Computed values

Q: What does DFT (PBEsol) give for tetragonal (P42/nmc) HfO2 with Ti on 9.38% of the cation sites (stress-free, one quasi-random Hf29Ti3O64 cell) (remark: the same calculation in r2SCAN+rVV10 missed its lab check; the tetragonal cell is distorted, and is tetragonal only on average)?
A: The energy relative to the polar Pca21 phase is 42.5 meV per formula unit.

Task: estimate the HSE06 on r2SCAN+rVV10 geometries result for manganese-doped ZrO2, monoclinic P21/c polymorph, 3.12% cation-site substitution, 1.56% of O sites vacant as compensation (cell and ions relaxed to zero stress, single Zr31MnO63 SQS cell) (remark: not checked against measurements).
Answer: energy relative to the polar Pca21 phase -59.5 meV per formula unit

Q: What does HSE06 on r2SCAN+rVV10 geometries give for t-phase ZrO2 (P42/nmc) doped with 3.12% Y (cation-site basis) and 1.56% F (anion-site basis) (cell and ions relaxed to zero stress, single Zr31YO63F SQS cell) (remark: the same calculation in r2SCAN+rVV10 missed its lab check)?
A: The energy relative to the polar Pca21 phase is 33.3 meV per formula unit.

Q: What does DFT (r2SCAN) give for Pbca ZrO2 doped with 6.25% Si on the cation sublattice plus 3.12% uncompensated vacancies on the O sublattice (cell and ions relaxed to zero stress, single Zr30Si2O62 SQS cell) (remark: not checked against measurements)?
A: The energy relative to the polar Pca21 phase is 25.2 meV per formula unit.

Task: estimate the DFT-LDA result for monoclinic (P21/c) Hf0.5Zr0.5O2 with Ba on 9.38% of the cation sites and compensating vacancies on 4.69% of the O sites (stress-free, one quasi-random Zr15Hf14Ba3O61 cell) (remark: not checked against measurements; a more distorted form of the stress-free polar phase is lower).
Answer: energy relative to the polar Pca21 phase -20.6 meV per formula unit

Task: estimate the DFT (PBEsol) result for Sc-doped m-ZrO2 (space group P21/c), 6.25 cat.% Sc, with 1.56% compensating and 1.56% uncompensated vacancies on the O sites (cell and ions relaxed to zero stress, single Zr30Sc2O62 SQS cell) (remark: not checked against measurements).
Answer: energy relative to the polar Pca21 phase -45.3 meV per formula unit

Q: What does r2SCAN+rVV10 give for monoclinic ZrO2 of space group P21/c doped with La (6.25% of cation sites) and Gd (6.25% of cation sites), compensated by vacancies on 3.12% of O sites (cell and ions relaxed to zero stress, single Zr28La2Gd2O62 SQS cell) (remark: not checked against measurements; the polar phase is strongly distorted)?
A: The energy relative to the polar Pca21 phase is -0.5 meV per formula unit.

Task: estimate the r2SCAN+rVV10 result for Mn-doped antipolar orthorhombic Pbca Hf0.5Zr0.5O2 with 6.25% Mn on the cation sites and 3.12% charge-compensating O vacancies on the O sites (cell and ions relaxed to zero stress, single Hf15Zr15Mn2O62 SQS cell) (remark: not checked against measurements).
Answer: energy relative to the polar Pca21 phase -15.3 meV per formula unit

Q: What does HSE06 on r2SCAN+rVV10 geometries give for yttrium-doped ZrO2, monoclinic P21/c polymorph, 6.25% cation-site substitution, 1.56% of O sites vacant as compensation (cell and ions relaxed to zero stress, single Zr30Y2O63 SQS cell) (remark: not checked against measurements)?
A: The energy relative to the polar Pca21 phase is -56.9 meV per formula unit.

Task: estimate the DFT (r2SCAN) result for scandium-doped HfO2, monoclinic P21/c polymorph, 6.25% cation-site substitution, 1.56% of O sites vacant as compensation (cell and ions relaxed to zero stress, single Hf30Sc2O63 SQS cell) (remark: not checked against measurements).
Answer: energy relative to the polar Pca21 phase -62.1 meV per formula unit

Q: What does HSE06 on r2SCAN+rVV10 geometries give for tetragonal (P42/nmc) HfO2 co-doped with 6.25 at.% Lu and 6.25 at.% Nb (cation basis) (cell and ions relaxed to zero stress, single Hf28Lu2Nb2O64 SQS cell) (remark: the same calculation in r2SCAN+rVV10 missed its lab check)?
A: The energy relative to the polar Pca21 phase is 51.2 meV per formula unit.

Q: What does DFT (PBEsol) give for non-polar orthorhombic (Pbcn) HfO2 with Pb on 9.38% of the cation sites and compensating vacancies on 4.69% of the O sites (stress-free, one quasi-random Hf29Pb3O61 cell) (remark: not checked against measurements)?
A: The energy relative to the polar Pca21 phase is 68.6 meV per formula unit.